compound  case  theory  remark  out-of-plane polarization at the film center normalized to the bulk value [%]
short-circuited TiN(111)/Hf$_{0.5}$Zr$_{0.5}$O$_2$(001)/TiN(111) capacitor with a polar Pca2_1 film and Ti-terminated electrodes  8 cation planes thick, ordered alloy, rock-salt TiN strained to fit the film, abrupt single-domain model, polarization counted from cubic fluorite, with 1 O removed for each outermost cation at its top interface, polarized toward the top interface  r2SCAN+rVV10  not checked against measurements; a band edge is near the Fermi level in r2SCAN+rVV10, so carriers may spill into the film  86